Q: What does RPBE-D3(0) on r2SCAN+rVV10 geometries give for one Se atom on free-standing graphene with a six-atom hole (one ring) (remark: barely checked against measurements)?
A: The binding energy (at its deepest site, against the free atom, positive if bound) is 6.70 eV.

Task: estimate the harmonic transition-state theory on optB88-vdW//rev-vdW-DF2 result for the reaction CHCHCHCCHC* + O* → CCHCHCCHC* + OH* on Rh(111) (remark: the same calculation in rev-vdW-DF2 missed its lab check on barriers).
Answer: log10 of the forward rate constant in s⁻¹ (200 °C, per site at unit coverages) -0.3, log10 of the forward rate constant in s⁻¹ (300 °C, per site at unit coverages) 2.1, log10 of the forward rate constant in s⁻¹ (400 °C, per site at unit coverages) 3.8 and log10 of the backward rate constant in s⁻¹ (300 °C, per site at unit coverages) 2.0

Q: What does scalar-relativistic PBE0 give for a single gas-phase pair of neutral Se and Sr atoms (lowest electronic state found, relative to the separate atoms) (remark: not checked against measurements)?
A: The interaction energy (1.3 Å apart) is 51.84 eV, the interaction energy (1.4 Å apart) is 35.22 eV, the interaction energy (1.5 Å apart) is 23.95 eV, the interaction energy (1.6 Å apart) is 16.01 eV, the interaction energy (1.8 Å apart) is 5.893 eV and the interaction energy (2 Å apart) is 0.491 eV.

Q: What does LC-ωPBE-D3(BJ)/SMD//B3LYP-D4 with no outer waters give for [Cr(H₂O)₆]³⁺(aq) + C₄H₄O₆²⁻(aq) ⇌ [Cr(C₄H₄O₆)(H₂O)₄]⁺(aq) + 2 H₂O (ligand, in any protonation state: L-tartrate) (remark: the same calculation in ωB97M-V/SMD missed its lab check; the method's mean absolute error on like measurements is 8.8 log units)?
A: The log10 of the binding constant at 25 °C is 22.7.

Q: What does PBE0-D3(BJ)//ωB97X-D3(BJ) give for the gas-phase dissociative electron attachment e⁻ + Nb(OH) → Nb⁻ + OH (remark: not checked against measurements; an atom's spin-orbit lowering may be too small)?
A: The thermochemical threshold energy at 0 K is 4.09 eV.

Task: estimate the HSE06-D3(BJ)//r2SCAN+rVV10 result for the reaction SiH3CH3(g) → SiH2CH3* + H* (dissociative adsorption) at the two atoms of one dimer (bare Ge and bare Ge) on 2×1-reconstructed clean Si(001) (2.36 nm² cell) (remark: not checked against measurements).
Answer: adsorption energy before reaction (negative if bound) -0.61 eV and reaction energy (from the separated reactants to the product) -1.81 eV

Task: estimate the ωB97M-V without VV10//ωB97X-D3(BJ) result for gaseous Sn(hmds) (name: (bis(trimethylsilyl)amido)tin) (remark: not checked against measurements).
Answer: mean static electronic polarizability 26.2 Å³

Task: estimate the ωB97M-V//ωB97X-D3(BJ) result for the gas-phase dissociation SbEt2⁺ → SbEt + C2H5⁺ (remark: not checked against measurements).
Answer: dissociation energy at 0 K 2.89 eV